1. HfZr3CN3 in Amm2: DFT-PBEsol mean density of states in a window of roughly ±0.4 eV centred on EF 0.280 states/eV per atom